First-principles data

Crystal & Symmetry & Theory & Result \\
\hline
Th6Mn23-type Yb6Fe23 & - & DFT (r2SCAN) & NN Fe–Fe separation 2.46 Å; minimum ytterbium–iron bond distance d_min 2.90 Å \\
CaHfRh & P4/nmm & DFT (r2SCAN) & minimum hafnium–rhodium bond distance d_min 2.64 Å; minimum calcium–rhodium bond distance d_min 3.23 Å \\
SrEuO(BO3) & Pnma & DFT (r2SCAN) & minimum boron–oxygen bond distance d_min 1.38 Å; minimum europium–oxygen bond distance d_min 2.25 Å; minimum strontium–oxygen bond distance d_min 2.38 Å \\
Rh2HfSi & Cmcm & DFT (r2SCAN) & minimum rhodium–silicon bond distance d_min 2.42 Å; minimum hafnium–silicon bond distance d_min 2.78 Å \\
FeRuBr6 & Cm & r²SCAN+U+rVV10 & minimum iron–bromine bond distance d_min 2.49 Å; minimum ruthenium–bromine bond distance d_min 2.50 Å \\
Na3Ca2NbS6 & C2/m & DFT (r2SCAN) & minimum niobium–sulfur bond distance d_min 2.48 Å; minimum calcium–sulfur bond distance d_min 2.79 Å; minimum sodium–sulfur bond distance d_min 2.81 Å \\
PbRhIO6 & P312 & DFT (r2SCAN) & minimum iodine–oxygen bond distance d_min 1.92 Å; minimum rhodium–oxygen bond distance d_min 2.03 Å; minimum lead–oxygen bond distance d_min 2.53 Å \\
Sc3Co7Al2 & R-3m & DFT (r2SCAN) & NN Co–Co separation 2.37 Å; minimum cobalt–aluminum bond distance d_min 2.43 Å; minimum scandium–cobalt bond distance d_min 2.80 Å; minimum scandium–aluminum bond distance d_min 2.88 Å \\